Task: estimate the MACE-MPA-0 (machine-learned potential) result for TlInS2-II (No. 166) (+2.25% shear strain between [0001] and [11-20]).
Answer: lowest optical phonon at the zone centre (negative if imaginary) 25.35 cm⁻¹

Task: estimate the PET-OMat-S (machine-learned potential) result for YPdC2 (No. 38).
Answer: lowest optical phonon at the zone centre (negative if imaginary) 147.5 cm⁻¹

Q: What does DFT (PBE) give for GeSi5C5Sn (No. 146) (+2% biaxial strain in the (0001) plane)?
A: The lowest optical phonon at the zone centre (negative if imaginary) is 136.3 cm⁻¹, the mean electronic relative permittivity is 9.614 and the long-wavelength refractive index (mean over directions) is 3.101.

Q: What does PET-OMat-S (machine-learned potential) give for chalcopyrite ZnSnAs2 (at 3 GPa)?
A: The lowest optical phonon at the zone centre (negative if imaginary) is 51.13 cm⁻¹.

Task: estimate the PET-OMAD-S (machine-learned potential) result for TiTa5C6 (No. 164).
Answer: lowest optical phonon at the zone centre (negative if imaginary) 70.74 cm⁻¹

Q: What does PET-MAD-S 1.6 (machine-learned potential) give for RuAl2 (Fddd) (-1% uniaxial strain along [100])?
A: The lowest optical phonon at the zone centre (negative if imaginary) is 129.6 cm⁻¹.

Task: estimate the PET-OMAD-S (machine-learned potential) result for Ag2Hg (No. 139).
Answer: lowest optical phonon at the zone centre (negative if imaginary) 59.86 cm⁻¹

Q: What does DFT (PBEsol) give for ordered Cd0.75Zn0.25S (No. 215)?
A: The lowest optical phonon at the zone centre (negative if imaginary) is 54.37 cm⁻¹.

Q: What does PET-MAD-S 1.6 (machine-learned potential) give for Li2InAlS4 (I-4)?
A: The lowest optical phonon at the zone centre (negative if imaginary) is 113.9 cm⁻¹.

Task: estimate the PET-OMAD-S+D3(BJ) (machine-learned potential) result for ordered In0.75Ga0.25Te (No. 156).
Answer: lowest optical phonon at the zone centre (negative if imaginary) 12.41 cm⁻¹

Task: estimate the PBE+D3(BJ) result for LaNaOS (P4/nmm) (remark: doubtful).
Answer: lowest optical phonon at the zone centre (negative if imaginary) 113.7 cm⁻¹

Q: What does DFT (r2SCAN) give for ordered Ga0.5Al0.5As0.25Sb0.75 (No. 160)?
A: The lowest optical phonon at the zone centre (negative if imaginary) is 40.09 cm⁻¹.